Simulation summary

NiSi2, (111) film, thickness ≈ 9 Å, V substituted for the outermost Si by PBE => magnetic moment per atom 0.29 Bohr magnetons per atom
ordered MgSe0.25Te0.75 (No. 115) by PBE+D3(BJ) => computed largest energy gap near the Fermi level 2.152 eV, computed HOMO-LUMO energy gap ΔEHL 2.152 eV